Computed values

Pd3Ni2GeSi4 (Amm2)
functional: r²SCAN
formation energy: -0.24 eV/atom

titanium nitride Ti$_4$N$_3$ (Cmmm, no. 65)
functional: HSE06
remark: doubtful: it includes the strain energy of another functional's geometry
formation energy: -1.71 eV/atom

WSeBr$_2$I$_2$ (P1, no. 1)
functional: HSE06
remark: doubtful: it includes the strain energy of another functional's geometry
formation energy: -0.32 eV/atom

TlRhCrO6 (P312)
functional: PBEsol
formation energy: -1.12 eV/atom

SrNiGa$_6$ intermetallic (P4/mmm, no. 123)
functional: optPBE-vdW
formation energy: -0.38 eV/atom

MnCo$_4$Al$_2$In intermetallic (Pmmm, no. 47)
functional: r2SCAN+rVV10
remark: doubtful: it includes the strain energy of another functional's geometry
formation energy: -0.23 eV/atom

Pd$_3$Al intermetallic (Fm$\bar{3}$m, no. 225)
functional: PBEsol
formation energy: -0.58 eV/atom

Au$_6$In$_2$Ag intermetallic (C2/m, no. 12)
functional: BEEF-vdW
formation energy: -0.09 eV/atom

U$_3$Fe$_2$NiAl$_3$ intermetallic (P$\bar{6}$2m, no. 189)
functional: PBEsol
remark: doubtful
formation energy: -0.20 eV/atom

1T-MoSe$_2$
functional: vdW-DF-C09
formation energy: -0.45 eV/atom
lab value: MoSe2 (P63/mmc): formation enthalpy = -234.4 kJ/mol, or -0.8098 eV/atom (298 K, fluorine combustion calorimetry)

Y$_4$Rh$_3$Pt intermetallic (P4/mmm, no. 123)
functional: rMS-RPBEl
remark: doubtful: it includes the strain energy of another functional's geometry
formation energy: -0.90 eV/atom

potassium osmium sulfide K$_3$OsS$_4$ (I4/mmm, no. 139)
functional: LDA
remark: doubtful: it includes the strain energy of another functional's geometry
formation energy: -0.76 eV/atom